BLYP+U gives a thin film exposing the (110) face of ZnS (about 10 Å thick) an ionization potential of 6.1 eV.
HSE06@PBE predicts that the (112̄0) surface plane of wurtzite ZnSe (6.0 Å film) has an ionization potential of 6.6 eV. As measured, ZnSe (F-43m) has an ionisation energy of 6.76 eV.
HSE06@PBE predicts that the (0 1 0) surface plane of monoclinic NaOH (6.7 Å film) has an ionization potential of 5.6 eV.
SCAN gives the (110) surface of rock-salt SrS [Fm-3m] (8.5 Å film) an ionization potential of 4.4 eV.
r²SCAN+rVV10 gives the (1 1 0) surface plane of ordered MgS₀.₅Se₀.₅ [P4/mmm, no. 123] (8.0 Å film) an ionization potential of 5.8 eV.
DFT-PBE predicts that the (112̄0) surface plane of ordered Ba₀.₅Sr₀.₅O [R3̄m, no. 166] (9.6 Å film) has an ionization potential of 2.8 eV.
optB86b-vdW gives an atomically thin sheet of ordered MoS₀.₅Se₁.₅ [P2₁/m, no. 11] (2 layers) an ionization potential of 5.6 eV.
DFT-PBEsol predicts that the (112̄0) surface plane of ZnSiP₂ [R3m, no. 160] (7.6 Å film) has an ionization potential of 5.3 eV.
DFT-PBEsol gives the (1 1 0) surface plane of GaSb-I (10.8 Å film) an ionization potential of 4.5 eV. In the lab, it shows an ionisation energy of 4.79 eV (single crystal, (110) face, 1x1 surface).
PBE+D3(BJ) predicts that the (112̄0) surface plane of ordered Sn₀.₂₅Si₀.₇₅C [P3m1, no. 156] (8.0 Å film) has an ionization potential of 5.0 eV.
DFT-PBE predicts that the (112̄0) surface plane of GaIn₂ScO₆ [P6̄m2, no. 187] (5.1 Å film) has an ionization potential of 5.7 eV.
PBE0@PBE predicts that the (0 0 1) surface plane of Ta₂MgO₆ [P4₂/mnm, no. 136] (4.6 Å film) has an ionization potential of 9.0 eV.